DFT results

According to hybrid DFT (HSE06), MgGaAlSe2TeS (P1) (P1 order with 50% unlike pairs) has an energy measured from that of the P1 ordering with an unlike-pair fraction of 100% of 8.394 meV atom⁻¹.
According to AM05, CdHgV2O6 (P1) (P1 ordered phase, 50% dissimilar pairs) (remark: doubtful: it includes the strain energy of another functional's geometry) has an energy measured from that of the P1 ordering with an unlike-pair fraction of 100% of 21.29 meV atom⁻¹.